Calculated properties

According to r²SCAN, orthorhombic CaRhB4 (space group Cmmm, orthorhombic) has an interband ε2 (0.5 eV) of 11, an interband ε2 (0.75 eV) of 6.5, an interband ε2 (1 eV) of 6.7, an interband ε2 (1.25 eV) of 12, an interband ε2 (1.5 eV) of 17 and an interband ε2 (2 eV) of 14.

According to r²SCAN, Hf4SnAsN2 (space group P-6m2) has an interband ε2 (0.5 eV) of 52, an interband ε2 (0.75 eV) of 44, an interband ε2 (1 eV) of 28, an interband ε2 (1.25 eV) of 23, an interband ε2 (1.5 eV) of 26 and an interband ε2 (2 eV) of 21.

At the r²SCAN level, tetragonal VCo2Rh (space group P4/mmm, tetragonal) shows an interband ε2 (0.5 eV) of 56, an interband ε2 (0.75 eV) of 52, an interband ε2 (1 eV) of 47, an interband ε2 (1.25 eV) of 41, an interband ε2 (1.5 eV) of 43 and an interband ε2 (2 eV) of 49.

According to r²SCAN, rhombohedral Nb2V3W (space group R-3m, rhombohedral) has an interband ε2 (3 eV) of 17 and an interband ε2 (5 eV) of 17.

According to r²SCAN, rhombohedral Au4GeP10 (space group R3m, rhombohedral) has an interband ε2 (0.5 eV) of 1.3, an interband ε2 (0.75 eV) of 5.7, an interband ε2 (1 eV) of 3.8, an interband ε2 (1.25 eV) of 9.4, an interband ε2 (1.5 eV) of 14 and an interband ε2 (2 eV) of 13.

According to r²SCAN, trigonal V4Au2CN (space group P-3m1, trigonal) has an interband ε2 (3 eV) of 15 and an interband ε2 (5 eV) of 10.

According to r²SCAN, orthorhombic NiRu2 (space group Cmcm, orthorhombic) has an interband ε2 (3 eV) of 28 and an interband ε2 (5 eV) of 7.6.

According to r²SCAN, rhombohedral BaPtCu2 (space group R3m, rhombohedral) has an interband ε2 (3 eV) of 7.3 and an interband ε2 (5 eV) of 5.0.

At the r²SCAN level, tetragonal La2MgIr3Al4 (space group P-4m2, tetragonal) shows an interband ε2 (0.5 eV) of 81, an interband ε2 (0.75 eV) of 55, an interband ε2 (1 eV) of 30, an interband ε2 (1.25 eV) of 28, an interband ε2 (1.5 eV) of 20 and an interband ε2 (2 eV) of 17.

At the r2SCAN+rVV10 level, Y4GaI5 (space group C2/m) shows an interband ε2 (3 eV) of 4.9 and an interband ε2 (5 eV) of 2.8.

At the r²SCAN level, Y3IrAl3Sn2 (space group P-62m) shows an interband ε2 (0.5 eV) of 12, an interband ε2 (0.75 eV) of 7.6, an interband ε2 (1 eV) of 11, an interband ε2 (1.25 eV) of 13, an interband ε2 (1.5 eV) of 15 and an interband ε2 (2 eV) of 18.

At the r²SCAN level, orthorhombic Hf2Rh5Pt (space group Pbam, orthorhombic) shows an interband ε2 (0.5 eV) of 27, an interband ε2 (0.75 eV) of 33, an interband ε2 (1 eV) of 47, an interband ε2 (1.25 eV) of 39, an interband ε2 (1.5 eV) of 32 and an interband ε2 (2 eV) of 14.

According to r²SCAN, monoclinic Y3Ni3Ga8 (space group C2/m, monoclinic) has an interband ε2 (0.5 eV) of 58, an interband ε2 (0.75 eV) of 44, an interband ε2 (1 eV) of 39, an interband ε2 (1.25 eV) of 38, an interband ε2 (1.5 eV) of 32 and an interband ε2 (2 eV) of 22.

At the r²SCAN level, tetragonal SrRhAsF (space group P4/nmm, tetragonal) shows an interband ε2 (0.5 eV) of 7.1, an interband ε2 (0.75 eV) of 7.4, an interband ε2 (1 eV) of 7.7, an interband ε2 (1.25 eV) of 2.7, an interband ε2 (1.5 eV) of 2.3 and an interband ε2 (2 eV) of 4.3.

At the r²SCAN level, Y2ScP3 (space group I4/mmm) shows an interband ε2 (3 eV) of 10 and an interband ε2 (5 eV) of 8.0.

At the r2SCAN+rVV10 level, Ba4BiTe3 (space group Pm-3m) shows an interband ε2 (3 eV) of 3.6 and an interband ε2 (5 eV) of 7.2.